Computed values

Compound & Space group & Case & Theory & Remark & Result & lab value \\
\hline
Ba2ZrTiO6 & #99 & P4mm symmetry prior to optimization & GW (G0W0 from PBE) & - & calculated lowest direct band-gap energy E_dir 3.967 eV & - \\
GaAl2As2Bi & #156 & - & DFT-PBEsol & - & min. optical phonon freq. at Γ (imag. as negative) 37.33 cm^-1 & - \\
InGa3Se2S2 & P3m1 & +3% biaxial strain in the (0001) plane & DFT (LDA) & doubtful: the gap is so narrow that the bands may be inverted & hole effective mass m_h* harmonically averaged over directions 0.111 m0 & - \\
ScBi2SbS6 & R3m & - & PBE+D3(BJ) & - & formation energy from the elements -0.80 eV atom⁻¹ & - \\
PbSnPBi & #160 & - & RPBE+D3 & - & V/N 38.8 A^3/atom & - \\
VGe2Sb & R3m & - & DFT-PBEsol & - & unit-cell parameter a 3.631 Å; unit-cell edge length c 20.12 Å; crystallographic density D_x 6.897 g cm⁻³; mean nearest-neighbor separation 2.571 Å & - \\
carobbiite (potassium fluoride) & - & at 4 gigapascals & B3LYP & - & calculated band gap E_g 9.02 eV & KF (rocksalt, Fm-3m) at ambient pressure: band gap 10.7 eV \\
Pb3Sn2TiO9 & #6 & - & SCAN & - & hole effective mass m_h* harmonically averaged over directions 0.838 m0 & - \\